DFT results

Calculations on a lone Cu adatom on the Cr-alloyed W(110) surface, with Cr in 25% of top-layer sites with DFT (PBEsol) (remark: not checked against measurements; the added element's arrangement is assumed) yield a lowest-barrier direction's hop activation energy of 0.458 eV. Calculations on a single Si adatom on monolayer 1T-HfS2 with HSE06//r2SCAN+rVV10 (remark: the same calculation in r2SCAN+rVV10 missed its lab check on barriers; the program warned about an electronic state; may depend on the cell and k-mesh) yield a lowest-barrier direction's hop activation energy of 0.529 eV. With r2SCAN+rVV10, we obtain for a single Ir adatom on Ru(10-10) (remark: this method missed its lab check on barriers; the slab's magnetism may be an artefact) a lowest-barrier direction's hop activation energy of 0.611 eV, a ΔE_hop, second easiest direction of 1.377 eV and a surface exchange barrier of 1.771 eV. Calculations on a single Ti adatom on Cu(110) with r2SCAN+rVV10 (remark: this method missed its lab check on barriers; the adatom is metastable, as it's lower once it enters or rearranges the surface) yield a lowest-barrier direction's hop activation energy of 0.221 eV, a ΔE_hop, second easiest direction of 1.499 eV and a surface exchange barrier of 0.294 eV. Calculations on a lone Ru adatom on the Cu-alloyed Co(0001) surface, with Cu in 25% of top-layer sites with r2SCAN+rVV10 (remark: not checked against measurements; the added element's arrangement is assumed) yield a lowest-barrier direction's hop activation energy of 0.626 eV. Calculations on an Nb self-adatom on Nb(110) with DFT (PBEsol) (remark: the same calculation in r2SCAN+rVV10 missed its lab check on barriers; functionals disagree on its spin) yield a lowest-barrier direction's hop activation energy of 0.296 eV. With DFT (PBEsol), we obtain for a lone Cu adatom on the Ni-alloyed Ta(110) surface, with Ni in 25% of top-layer sites (remark: not checked against measurements; the added element's arrangement is assumed) a lowest-barrier direction's hop activation energy of 0.616 eV and a surface exchange barrier of 0.720 eV. With RPBE, we obtain for Mo/Rh(111) (single adatom, 3% biaxial compression) (remark: not checked against measurements) a lowest-barrier direction's hop activation energy of 0.351 eV.